Simulation summary

cleavage of the Ga–P bond by HBr in water for the GaCl$_{2}$(H$_{2}$O)-PH$_{2}$ cluster model of GaP, 1 M pre-complexed etchant, +3 explicit H2O, new metal-ligand bond forms first by ωB97M-V/SMD//B3LYP-D4 (remark: this method missed its lab check; includes the metal's uptake of water; the metal may hold too few waters) -> electronic energy of the first intermediate relative to the separated reactants (with the bond whole and no new group other than water on the metal) -63.3 kJ/mol